{"formula": "Ti2Ta2C3", "sg": "C2/m", "case": "(001) surface, 5.2 Å film", "xc": "rMS-RPBEl", "density of states within about 0.2 eV of the Fermi level [states/eV per atom]": 0.698}
{"formula": "Mo₂Si₃C₅ (010) surface", "sg": "No. 44", "case": "film 15.3 angstroms in thickness", "xc": "MS1", "density of states within about 0.2 eV of the Fermi level [states/eV per atom]": 0.489}